Computed values

Y₅PAs₄ [Immm, #71]; r²SCAN; ΔH_f: -1.8 eV atom⁻¹